Compound & Space group & Case & Functional & Remark & Result \\
\hline
reaction Ru(CH3CH)Cp(CO)2* → RuCp(CO)2* + CH3CH* on Ru(10-11) & - & - & r2SCAN+rVV10//rev-vdW-DF2 & the same calculation in rev-vdW-DF2 missed its lab check; the barrier may be far too high, as the path may not begin at the reactant's lowest pose & transition-state energy relative to the adsorbed reactant 0.59 eV \\
bare W(110) surface & - & MoOCl4 adsorbed on a full inhibitor layer of acetic acid (bound by AcOH → C2H3O2* + ½ H2; 7.4 per nm²), less one molecule per cell,, 1.48 nm² cell & r2SCAN+rVV10 & not checked against measurements; the adsorbed precursor is ionized, so this holds only at about one per cell & ΔE$_{ads}$ for the molecularly adsorbed state (negative = stable) -2.50 eV \\
Mg-doped antipolar orthorhombic Pbca ZrO$_{2}$ with 3.12% Mg on the cation sites and 1.56% charge-compensating O vacancies on the O sites & - & clamped to the polar phase's (001) plane at -1% biaxial strain, in its own lowest orientation, one quasi-random Zr31MgO63 cell & GGA-PBEsol & not checked against measurements & smallest pseudocubic lattice constant 4.998 Å; intermediate pseudocubic lattice parameter 5.107 Å; largest pseudocubic lattice parameter 5.195 Å \\
Si & Fd$\bar{3}$m, no. 227 & Si recoil, bonded to 4 Si, 144-atom cell at 0 K, kicked along [1 0.28 0.54], 26° from pointing at a bonded neighbour, on a line that passes 1.0 Å from the Si atom 2.1 Å ahead, one trajectory after a recoil of 20.6 eV & r2SCAN molecular dynamics & - & potential energy increase ΔU with respect to the ideal lattice after 3.82 fs 1.72 eV; potential energy increase ΔU with respect to the ideal lattice after 4.8 fs 2.80 eV; potential energy increase ΔU with respect to the ideal lattice after 8.02 fs 7.25 eV; potential energy increase ΔU with respect to the ideal lattice after 12.01 fs 8.09 eV; potential energy increase ΔU with respect to the ideal lattice after 16.74 fs 5.67 eV; potential energy increase ΔU with respect to the ideal lattice after 24.54 fs 7.33 eV \\
Y,Gd-codoped polar orthorhombic (Pca2_1) HfO$_{2}$ with Y on 3.12% and Gd on 3.12% of the cation sites and compensating vacancies on 1.56% of the O sites & - & stress-free, one quasi-random Hf30YGdO63 cell, single domain, axis 1 the long one and 3 along the polarization as counted from fluorite & HSE & not checked against measurements & elastic stiffness C$_{11}$ 357 GPa; elastic stiffness C$_{22}$ 400 GPa; elastic stiffness C$_{33}$ 397 GPa; elastic stiffness C$_{23}$ 128 GPa; elastic stiffness C$_{13}$ 105 GPa; elastic stiffness C$_{12}$ 138 GPa \\
Ta & Im$\bar{3}$m, no. 229 & isolated 0.7 nm thick (110) slab, 3 atomic layers, with 6.5 O atoms/nm² adsorbed in an ordered layer on the top face, 300 K, current along [001] & RPBE on rescaled r2SCAN geometries & not checked against measurements & ballistic Landauer conductance per unit width at μ − E$_{F}$ = -0.2 eV 9.60 G₀/nm; ballistic Landauer conductance per unit width at μ − E$_{F}$ = -0.1 eV 9.37 G₀/nm; ballistic Landauer conductance per unit width at μ − E$_{F}$ = +0.1 eV 9.83 G₀/nm; ballistic Landauer conductance per unit width at μ − E$_{F}$ = +0.2 eV 9.76 G₀/nm \\
SiO$_{2}$(101) (α-cristobalite, 4.9 single silanols/nm²) & - & band of the bend of OH bonded to Si (mixed with the motion of the slab's own bonds; the higher in wavenumber of 2 such; one mode per cell) at the reacting site before the step O-H* + Si(nPr)Cl3 → O-Si(nPr)Cl2* + HCl, 1.6 nm² cell & rev-vdW-DF2 & such values missed their lab check in r2SCAN+rVV10 & vibrational frequency in the harmonic approximation 975 cm-1 \\
HfZrO4 & Pc & interstitial H next to interstitial O, polar orthorhombic phase, Hf and Zr in alternate (001) planes, charge -3, C1 symmetry, local vibrational mode: the 2nd highest of 4 & r²SCAN & - & proportion of the vibrational mode's kinetic energy localised on the hydrogen of the defect 0.96 \\
bare Si$_{0.5}$Ge$_{0.5}$(100) in the p(2×2) buckled-dimer reconstruction & - & O atom (in ClMoO2; bonded to Mo) of reacted MoO2Cl2 (split into ClMoO2 (on Ge and Si) and Cl (on Si)), coverage 0.82 per nm² & r2SCAN on r2SCAN+rVV10 geometries & one random arrangement of the alloy; other products may be lower; less sure, as electrons probably drifted into a level that the hole pulls down & final-state partial charge on O from Bader analysis, including the charge of the core hole -0.54 e; number of electrons gained by the adsorbate on core-hole formation from Bader analysis, which overestimates the charge transfer 0.67 \\
ScSi(110) surface & Cmcm, no. 63 & outer planes as cut: Si/Sc/Sc/Si at depths of 0.0/1.0/2.1/3.1 Å, axes: 4.0 × 9.9 × 3.7 Å & optB88-vdW//rev-vdW-DF2 & not checked against measurements & surface energy 2.3 J m-2 \\
AlN(0001), with NH2 on three in four of the top Al atoms and NH3 on the rest & - & full inhibitor layer of butylphosphonic acid (bound by BuPO3H2 → PC4H10O3* + H*), 1.00 nm² cell, 4.0 molecules per nm² & r2SCAN+rVV10 & this method missed its lab check on layers' densities and losses; the polar slab has an unscreened field; this layer may not form & mean ΔE$_{rxn}$ per molecule -1.64 eV; adsorption reaction energy of the weakest-bound molecule in the layer (negative = exothermic) -1.98 eV \\
neutral Cl atom interacting with a neutral Hf atom in vacuum & - & lowest electronic state found, spin-unrestricted & scalar-relativistic Hartree-Fock & unlike r2SCAN's & 2M_S at R = 1 Å 5; 2M_S at R = 1.1 Å 5; 2M_S at R = 1.2 Å 5 \\